{"compound": "Hf–Hg pair (neutral atoms, isolated)", "system": "lowest electronic state found", "method": "scalar-relativistic r²SCAN", "HOMO energy at 0.45 Å [eV]": -3.70, "HOMO energy at 0.5 Å [eV]": -3.55, "HOMO energy at 0.6 Å [eV]": -3.61, "HOMO energy at 0.7 Å [eV]": -3.81, "HOMO energy at 0.8 Å [eV]": -4.30, "HOMO energy at 0.9 Å [eV]": -3.98}